[HISS] ordered ZnSn₀.₅Si₀.₅As₂(100) surface [I4̄2m], slab thickness = 11.4 Å: VBM depth below vacuum = 5.86 eV
[HSE06] AuIn(001) surface [Cmcm], slab thickness = 6.4 Å: DOS within ~0.2 eV of E_F = 0.414 states/eV per atom
[optB88-vdW] AuCu₂In₄, (100)-cut slab, ca. 11 Å thick, in the ordered crystal's own setting (remark: doubtful): DOS within ~0.2 eV of E_F = 0.433 states/eV per atom
[PET-OMat-S+D3(BJ) (machine-learned potential)] ordered In₀.₂₅Ga₀.₇₅Se₀.₇₅S₀.₂₅ [Pm]: compression modulus = 31 GPa
[TPSS] SiTe₂, Sb_Si defect in a sheet, sublattice concentration 1/8 (remark: doubtful: it includes the strain energy of another functional's geometry): substitutional energy = 0.77 eV
[r2SCAN] Nb2Rh3Zn [P4/mmm], neutral Zn vacancy, 24-atom cell: mean outward displacement of first-shell atoms from the defect site = -0.037 Å, maximum atomic displacement in the host lattice = 0.117 Å
[LDA] Ba₂Ir₃O₉ [I23], Fe_Ir defect, sublattice concentration 1/6 (remark: doubtful: it includes the strain energy of another functional's geometry): substitutional energy = -1.14 eV
[optB88-vdW] Pb3SnS3Se [Cm], neutral Se-on-Sn antisite (next to 3 S and 3 Se), 48-atom cell, from the pure elements: ΔE_f = 2.00 eV
[PBEsol] Ti4NiGe3 [I4/mcm], (100) surface, 9.7 Å film: magnetization M = 0.00 Bohr magnetons per atom
[r2SCAN+SOC] InIr₂Ti₂ [P4/mbm], Ti_In[0] defect, 30-atom supercell: DOS within ~0.4 eV of E_F = 0.584 states/eV per atom
[PBEsol] Ru₂Y₃Zn [P4/mmm]: compression modulus = 94 GPa
[PBEsol] ordered Hg₀.₄Zn₀.₆S₀.₈Se₀.₂(010) surface [Cm], slab thickness = 3.9 Å: electron affinity (EA) = 3.88 eV